amorphous oxide of Ga and Zn in the atomic ratio 5:1, Ga atom (bonded to 5 O; to 4 O without the defect; 3.32 Å from the defect) at interstitial H (charge -1; as a hydroxyl; nearest metals Ga at 2.2 Å, Zn at 2.5 Å, Ga at 2.5 Å, Ga at 2.7 Å and Ga at 3.1 Å)
functional: LAK on r2SCAN geometries
remark: such values missed their lab check; a learned potential made the glass; metals trap two of the electrons; includes a lasting rearrangement of the glass
⁷¹Ga quadrupole coupling C_Q (eQV_zz/h): 9.9 MHz

amorphous SiO$_2$ with a surface concentration of 1.4 free –OH sites/nm², etch step (*O)SiF3 + HCl(g) → *OH + SiClF3(g) (HCl breaking the last Si-O back bond; once the site has reacted with 2 HF), initial coordination shell of the reacting Si: 3 F at 1.56, 1.57 and 1.58 Å plus 1 O at 1.59 Å, scissile bond 1.59 Å, supercell area 1.45 nm²
functional: transition-state theory on RPBE//r2SCAN+rVV10
remark: r2SCAN+rVV10 missed its lab check on barriers; one patch of a glass that a learned potential made; one site of one small amorphous model; the surface is metastable, as it has a lower form
log₁₀ of the barrier-crossing rate (s⁻¹ per free site) from the gas phase at 25 °C and 1 Torr: -25.8
log₁₀ of the barrier-crossing rate (s⁻¹ per free site) from the gas phase at 250 °C and 1 Torr: -14.0
log₁₀ of the barrier-crossing rate (s⁻¹ per free site) from the gas phase at 600 °C and 1 Torr: -7.5

alpha-Al2O3 (space group R-3c), Sc on Al's site, net spin 1 μB at charge +1 and 0 μB at charge 0
functional: DD-r2SCAN + one-dimensional multiphonon theory with HSE06 coupling
remark: from an extrapolated curve; such values missed their lab check badly, and real capture can be far faster
hole trapping cross-section at 300 K, direct multiphonon mechanism, trap charge 0 before capture: 3.3e-15 cm²

β-Si3N4(0001) with 6.0 F and 6.0 NH per nm², ligand transfer F* + AlCl2(CH3) → Cl* + AlFCl(CH3), which hands Cl to a top Si atom (originally bonded to 3 N and 1 F), 1.50 nm² cell
functional: r2SCAN+rVV10
remark: this method missed its lab check on barriers; a higher saddle may lie on the way; a lower path may exist
E$_a$ from the adsorbed state: 1.51 eV
TS energy relative to separated reactants: 0.57 eV
reverse activation energy from the adsorbed products: 1.17 eV

Si(100)-(2×1):F with one F on each dimer atom, etch step F(g) → F (on its neighbour Si), with the surface's Si-Si parted (the first reaction of F• near the Si-Si back bond of (*Ge)(*Si)SiF2; once the site has reacted with 1 F2; Ge in place of one of the site's Si neighbours), surface unit cell of 1.18 nm²
functional: rev-vdW-DF2//r2SCAN+rVV10
remark: not checked against measurements
energy of reaction, separated reactants to product: -3.36 eV

wurtzite aluminum nitride (space group P6$_3$mc, No. 186), Ca–H defect pair (Ca$_{Al}$–H$_{i}$), N↑ − N↓ equivalent to 1 μB at q = -1 and 0 μB at q = -2
functional: HISS + one-dimensional multiphonon theory with HSE06 coupling
remark: one charge is never the lowest (negative U); the pair isn't bound at some charges; such values missed their lab check badly, and real capture can be far faster
electron capture cross-section σ$_n$ at 300 K via direct multiphonon emission, defect charge q = -1 before capture: 1.8e-21 cm²

reaction Al(acac)Cl* → Al(acac)* + Cl* on Al-terminated NiAl(100), acac: acetylacetonate
functional: optB88-vdW//rev-vdW-DF2
remark: this method puts whole depositions too far uphill
reaction energy for separately adsorbed reactants and products: 0.57 eV

H_i close to the Si(001)–HfSiO$_4$ boundary, 0.2 Å into the amorphous HfSiO4 from interface 1, the upper (001) face of Si against HfSiO4, bonded to 1 Hf + 1 Si at charge +1, bonded to 1 Si at charge -1, Fermi level at the VBM of Si, against H2 molecules
functional: HSE06 hybrid DFT
remark: one site in one model; not checked against measurements
formation energy (q = -1): 1.55 eV

the reaction SiCl3CH3* → SiCl2CH3* + Cl* on Ni/Si-terminated NiSi(010) (axes b < a < c)
functional: harmonic transition-state theory on RPBE//rev-vdW-DF2
300 °C reverse rate constant per site at unit coverages, log10(k/s⁻¹): -4.1
log10 of the reaction probability per gas-surface collision at 300 °C: -17.6

1,3-dimethylimidazol-2-ylidene adsorbed on TiN(111), with a full layer of O in the places of the next N, and H on one O in three, coverage 1.08 per nm², reacted: C5H9N2 (with H from the surface, unbound)
functional: vdW-DF2
remark: an idealized termination
shortest C(adsorbate)-H(surface) bond length: 1.07 Å

hydroxylated β-Ga$_2$O$_3$(010) (5.8 terminal OH/nm², 5.8 bridging OH/nm²), Si atom (in Cl5Si2; bonded to 3 Cl and Si) of the adsorbed product of the step O-H* + Si2Cl6 → O-Si(SiCl3)Cl2* + HCl (SiCl3 = trichlorosilyl), areal coverage of 0.73 per square nanometer
functional: PBEsol ΔSCF on r2SCAN+rVV10 geometries
remark: its lab check passed, but had no case like this; the product may have lower forms
Si 2p3/2 BE (vs. E$_{vac}$ of the adsorbate-free surface, one-point calibration to experiment): 107.47 eV

MgZnSe2 (space group P-4m2), Co on Zn's site, an ordered alloy
functional: r2SCAN+rVV10 with HSE06 band edges
remark: less sure for a partly filled d or f shell; the host's gap may be too narrow; this method missed its lab check
(+/0) thermodynamic transition level above the valence band edge: 0.22 eV
(+/0) thermodynamic transition level below the conduction band edge: 2.72 eV
(0/−) thermodynamic transition level above the valence band edge: 2.67 eV
(0/−) thermodynamic transition level below the conduction band edge: 0.27 eV

amorphous oxide of In and Zn in the atomic ratio 1:2, O atom (of a hydroxyl; neighbours Zn at 1.92 Å (which has 4 O), In at 2.14 Å (4 O); H at 0.984 Å; 0.98 Å from the defect) at interstitial H (charge -1; as a hydroxyl; nearest metals Zn at 2.4 Å, Zn at 2.4 Å, In at 2.6 Å, In at 2.7 Å and Zn at 2.7 Å)
functional: HSE06 ΔSCF on r2SCAN geometries
remark: a learned potential made the glass; it may ionize in a larger cell; metals trap two of the electrons, and in HSE06 such forms are almost never as stable as charge +1; includes a lasting rearrangement of the glass; without the cell's charged background, about 0.2 eV higher per unit of positive charge
oxygen 1s core-level binding energy minus its mean value in the film without defects: 1.37 eV

oxidation of the Si-Ge bond in the SiGe cluster model Si(GeH$_3$)(SiH$_3$)(OH)-GeH$_3$ by aqueous peracetic acid, stepwise oxidation mechanism, 3 additional explicit waters, etchant concentration 1 mol/L
functional: ωB97M-V/SMD//B3LYP-D4
remark: this method missed its lab check; ωB97M-V's barriers for Ge and SiGe are far above those from measured etch rates
activation free energy at 25 °C (largest rise from the reactants or any earlier minimum): 87.5 kJ/mol
log10 of the per-bond transition state theory rate in s⁻¹ at 25 °C in 1 M etchant: -2.5
log10 k$_{Eyring}$ (second order, per bond, k in L mol⁻¹ s⁻¹, dilute limit, 25 °C): -2.5

bixbyite yttrium oxide, Hf–O defect pair (Hf$_{Y}$–O$_{i}$), global-minimum configuration found for each charge state
functional: HSE06 hybrid DFT
remark: not checked against measurements
(−/2−) thermodynamic transition level above the valence band edge: 5.59 eV
pressure coefficient of ε(-1/-2) − E$_V$: 24 meV/GPa
pressure coefficient of E$_C$ − ε(-1/-2): 5 meV/GPa

the second transition state in the aqueous cleavage of the Si-Si bond of SiH(SiH3)2-SiH3 (a cluster model of silicon) by water, 6 further explicit waters, in pure water, associative path; at this point: Si-Si breaks and H transfer
functional: B3LYP-D4/C-PCM
internuclear distance of the scissile Si–Si bond to the leaving group: 3.130 Å
absolute value of the imaginary frequency: 73 1/cm

H$_2$O$_2$-induced oxidation in water of the In–P linkage in an In(OH)$_2$(H$_2$O)–PH$_2$ cluster representing InP, multistep oxidation, 1 extra explicit water, 1 M etchant
functional: PBE0-D3(BJ)/SMD//B3LYP-D4
remark: this method missed its lab check; in ωB97M-V/SMD it lies below a neighboring minimum, so is no barrier from that side; includes the metal's uptake of water; the metal may hold too few waters
Gibbs free energy of TS3 (2 H transfers) relative to the separated reactants at 25 °C: -293.9 kJ/mol

W substituting for Sc at the coincidence interface of Al$_3$Sc(111) with two sheets of graphene, one solute atom per 0.87 nm², matched at 3:16 surface cells, rotated by 30°, graphene strained by 1.8% and 1.8%
functional: RPBE+D4
remark: not checked against measurements; an idealized interface, with no sites tried inside the graphene
minimum segregation energy over all sites, relative to a substitutional site in bulk Al$_3$Sc (negative if bound): -0.85 eV

adsorbed O atom on the Si-terminated (011) surface of PtSi (cell axes b < a < c) carrying 15.8 preadsorbed Si per nm², 1.58 nm² surface supercell
functional: rev-vdW-DF2
remark: the search may have missed a lower arrangement of the layer
net QTAIM charge on the adsorbate: -1.61 e
work-function difference between the surface with and without the adsorbate: 0.01 eV
highest harmonic vibrational frequency of the adsorbate: 676 1/cm

amorphous HfO2 with 6.7 OH per nm², band of the O-H stretch of weakly hydrogen-bonded OH bonded to two Hf (the higher in wavenumber of 2 such; 2 modes per cell) at the reacting site after the step O-H* + HfCl4 → O-HfCl3* + HCl, 1.2 nm² cell
functional: DFT (PBEsol)
remark: one small patch, and a learned potential made the glass; the product may have lower forms
average bond length for the stretching mode: 0.976 Å

4H-SiC (space group P63mc), O on C's site next to O on C's site, 4H polytype, charge -1, C1 symmetry
functional: PBEsol at r2SCAN's lattice
length of the shortest O–Si bond at the defect center: 1.686 Å
mean O–Si distance over 2 neighbors of the defect O with the longer nearest-Si distance: 1.783 Å

A-type lanthanum oxide, C substitutional on O, charge 0, spin 1, on the O site with 6 La at a mean 2.73 Å, about C2h symmetry, nucleus: La with 7 O at 2.36 to 2.74 Å, 5.14 Å from the atom with the most spin, mean of 4 alike
functional: r2SCAN on HSE06 geometries
remark: the isotropic part lacks core polarization
¹³⁹La isotropic hyperfine coupling constant: 3.29 MHz
b(¹³⁹La) (A∥ = a$_{iso}$ + 2b): 0.37 MHz

single adatom of W on Ru(0001) with one quarter of its top-layer sites taken by Cr
functional: DFT (PBEsol)
remark: the same calculation in r2SCAN+rVV10 missed its lab check on metal adatoms; the added element's arrangement is assumed
atomic adsorption energy with respect to the isolated atom (negative means binding): -7.737 eV

amorphous oxide of In and Ga in the atomic ratio 1:5, Ga atom (bonded to 4 O; 3.40 Å from the defect) at an O vacancy holding one H (charge -1; as H on metal; the missing O was bonded to 1 In and 2 Ga; nearest metals Ga at 1.4 Å, Ga at 1.6 Å, In at 2.4 Å, Ga at 2.8 Å and Ga at 3.4 Å)
functional: HSE06 on r2SCAN geometries
remark: such values missed their lab check; a learned potential made the glass; metals trap two of the electrons, and in HSE06 such forms are almost never as stable as charge +1
⁷¹Ga quadrupole coupling C_Q (eQV_zz/h): 10.9 MHz

CoAl (space group Pm-3m), in biaxial tension in (110), equal strains in the plane, free along its normal
functional: r2SCAN meta-GGA
remark: run without spin, though a magnetic state lies lower at the highest stress
length of the most stretched Co–Co bond at 0% biaxial strain: 2.820 Å
length of the most stretched Co–Co bond at 0.8% biaxial strain: 2.842 Å
length of the most stretched Co–Co bond at 2% biaxial strain: 2.876 Å
length of the most stretched Co–Co bond at 4% biaxial strain: 2.933 Å
length of the most stretched Co–Co bond at 6% biaxial strain: 2.989 Å
length of the most stretched Co–Co bond at 8% biaxial strain: 3.045 Å

bare Cu(111), C atom (bonded to 3 H and O; one of 2 alike) of intact adsorbed SiMe2(OMe)2, coverage 1.14 per nm²
functional: r2SCAN on r2SCAN+rVV10 geometries
ground-state partial charge on C from Bader analysis: 0.43 e

diffusion of the Si vacancy along the coincidence interface of B20 CoSi(001) with bcc Ta(110), surface cell ratio 6:15, misorientation 1°, Ta strain ε1 = 2.7%, ε2 = -3.2%
functional: r2SCAN meta-GGA
remark: this method missed its lab check; an idealized interface; the host has moments that may be an artifact; not relaxed in its magnetic state; r2SCAN probably overstates its magnetism; the interface was relaxed in a higher electronic state
segregation energy referenced to the identical defect in bulk CoSi (negative values favor segregation): -1.35 eV

an As vacancy near the interface of pseudomorphic Al0.25Ga0.75As on GaAs(001), 6.4 Å into the GaAs from interface 1, at a site bonded to 4 Ga
functional: TASK
remark: one site in one model; a metastable level in HSE06; the defect moves or rebonds away from this site; not converged with the cell's size; the same calculation in HSE06 missed its lab check
Fermi level position above the GaAs VBM where the stable charge state changes between -1 and -2: 1.00 eV
Fermi level position above the GaAs VBM where the stable charge state changes between -2 and -3: 0.57 eV

Gd-substituted polar orthorhombic HfO$_2$ with Gd on 6.25% of cation sites and 1.56% of the O sites vacant to compensate it, epitaxial constraint: polar phase (111), biaxial strain 0%, orientation of lowest energy for this phase, 1 SQS, Hf$_{30}$Gd$_2$O$_{63}$
functional: r2SCAN meta-GGA
remark: not checked against measurements
short lattice constant of the pseudocubic cell: 5.052 Å
length of the middle pseudocubic axis: 5.098 Å
longest pseudocubic lattice parameter: 5.262 Å

transition state of the gas-phase abstraction Sc(Me-amd)3 + H → Sc(CH3NC(CH3)NCH2)(Me-amd)2 + H2, doublet path; Me-amd: N,N'-dimethylacetamidinate
functional: ωB97X-D3(BJ)
C-H distance (breaking bond): 1.22 Å
bond order (Mayer) of the C–H bond undergoing cleavage: 0.68
forming-bond distance r(H–H): 1.14 Å
MBO(H–H) for the bond being formed: 0.26

a-InGaZnO$_4$ terminated by OH at an areal density of 6.9 nm⁻², band of the Ga-O stretch of OH bonded to Ga and Mo (one mode per cell) at the reacting site after the step O-H* + MoO2Cl2 → O-MoO2Cl* + HCl, 1.2 nm² supercell
functional: r2SCAN+rVV10
remark: one small patch, and a learned potential made the glass; the product may have lower forms
average bond length for the stretching mode: 1.859 Å
longitudinal interatomic force constant (Cartesian IFC) of the bond: 12.7 eV/Å²

aqueous cleavage of the B-O bond of B(OH)2-OPO(OH)2 (a cluster model of borophosphosilicate glass) by H3PO4, explicit solvation by 3 further H2O, 1 mol dm⁻³ etchant, by an associative mechanism
functional: ωB97M-V/SMD//B3LYP-D4
remark: this method missed its lab check
reactant complex (RC) electronic energy relative to infinitely separated reactants: -63.1 kJ/mol
E$_{elec}$ rel. to isolated reactants (TS1, B-O formation, 2 × H transfer): -49.0 kJ/mol
ΔE$_{elec}$ of the first intermediate (adduct) vs. separated reactants: -78.6 kJ/mol
relative electronic energy of TS2 (H transfer, separated reactants as zero): -62.1 kJ/mol
electronic energy of the second intermediate (adduct) relative to the isolated reactants: -71.4 kJ/mol
third-transition-state electronic energy ΔE measured from the isolated reactants (B–O bond scission accompanied by H transfer): -58.2 kJ/mol